Computed values

YZrIr2Al in No. 119, uniaxial strain ε = -1.2% along [001]
functional: mBEEF
DOS within ~0.2 eV of E_F: 0.742 states/eV per atom
energy relative to the unstrained structure: 1.296 meV per atom
stress along the uniaxial loading direction (positive for tension): -1.797 GPa

SrMg2InSn in No. 107, +1.8% shear, axes [110] and [001]
functional: WC
DOS within ~0.2 eV of E_F: 0.269 states/eV per atom

Ti2SSeTe2 in No. 156, -3.6% (0001) biaxial strain
functional: LDA (VWN)
DOS within ~0.2 eV of E_F: 0.485 states/eV per atom

BaPtZnAl2 in No. 107
functional: AM05+SOC
DOS within ~0.2 eV of E_F: 0.663 states/eV per atom

MoZn2Al in No. 123, +3% shear, axes [100] and [001]
functional: HISS
DOS within ~0.2 eV of E_F: 0.330 states/eV per atom
Fermi-surface average of v_F: 6.030 10⁵ m/s
energy relative to the unstrained structure: 4.950 meV per atom
stress in shear: 3.717 GPa

In2Al2N3As in No. 25
functional: TM
DOS within ~0.2 eV of E_F: 0.117 states/eV per atom

CrSi2 in No. 123
functional: OFR2
remark: not the ground state
DOS within ~0.2 eV of E_F: 0.349 states/eV per atom
Fermi-surface average of v_F: 4.233 10⁵ m/s
spin polarization near E_F: -46.20 %
highest spin moment of any atom: 1.752 μ_B

Y4TiAl5 in P4/mmm
functional: AM05
DOS within ~0.2 eV of E_F: 0.525 states/eV per atom
spin polarization near E_F: -14.72 %
highest spin moment of any atom: 0.527 μ_B

Y3O in P6322, on the lattice of Sc3O
functional: DFT-LDA
DOS within ~0.2 eV of E_F: 1.015 states/eV per atom

TaTi4C5 in No. 87
functional: MS-PBEl
DOS within ~0.2 eV of E_F: 0.201 states/eV per atom

NbMoSSe3 in No. 156
functional: r2SCAN+D3(BJ)
DOS within ~0.2 eV of E_F: 0.448 states/eV per atom

CaCoPtO6 in No. 149, fixed CaIrPtO6 cell
functional: optB88-vdW
DOS within ~0.2 eV of E_F: 0.625 states/eV per atom
spin polarization near E_F: -60.98 %
highest spin moment of any atom: 0.966 μ_B

YScZn2 in No. 123
functional: r2SCAN meta-GGA
DOS within ~0.2 eV of E_F: 0.782 states/eV per atom
Fermi-surface average of v_F: 3.124 10⁵ m/s
orientationally averaged unscreened plasma frequency: 3.864 eV
ab-plane unscreened plasma frequency: 4.339 eV
bare c-axis plasma frequency ω_p,c: 2.672 eV
directionally averaged resistivity–mean free path product: 13.79 10⁻¹⁶ Ω m²

Cd4SnTe5 in No. 139
functional: TM
DOS within ~0.2 eV of E_F: 0.256 states/eV per atom

Y2ZrAs3 in No. 139
functional: WC
DOS within ~0.2 eV of E_F: 0.300 states/eV per atom

CuAl2-type Ta2Ni, fixed Ta2Si cell
functional: r2SCAN meta-GGA
DOS within ~0.2 eV of E_F: 0.974 states/eV per atom

LaTi2PdIr in I4mm
functional: DFT (PBEsol)
DOS within ~0.2 eV of E_F: 0.776 states/eV per atom
arithmetic mean of the Voigt and Reuss shear moduli: 35.83 GPa
VRH Young's modulus: 98.17 GPa
C11: 196.8 GPa
C12: 90.51 GPa
C13: 99.59 GPa

Mg5Ni in No. 123
functional: MS-B86bl
DOS within ~0.2 eV of E_F: 0.450 states/eV per atom

AuGaSe2 in No. 166
functional: optB88-vdW
DOS within ~0.2 eV of E_F: 0.089 states/eV per atom

LuCuSi in No. 186
functional: DFT (PBEsol)
DOS within ~0.2 eV of E_F: 0.196 states/eV per atom

Hf3MoCN3 in No. 221
functional: HSE06 hybrid DFT
DOS within ~0.2 eV of E_F: 0.169 states/eV per atom
spin polarization near E_F: -39.35 %
highest spin moment of any atom: 1.429 μ_B

α-Ta2C in P-3m1, +2.4% shear strain between [11-20] and [1-100]
functional: OFR2
DOS within ~0.2 eV of E_F: 0.243 states/eV per atom
energy relative to the unstrained structure: 4.014 meV per atom
stress in shear: 3.797 GPa

ordered Sn0.5Ge0.5 in No. 166, +1% (0001) biaxial strain
functional: DFT (PBEsol)
DOS within ~0.2 eV of E_F: 0.185 states/eV per atom
Fermi-surface average of v_F: 5.139 10⁵ m/s
energy relative to the unstrained structure: 1.499 meV per atom
avg. in-plane stress (+ = tension): 0.888 GPa

ordered GeAs0.25P0.75 in No. 107
functional: r2SCAN+SOC
DOS within ~0.2 eV of E_F: 0.200 states/eV per atom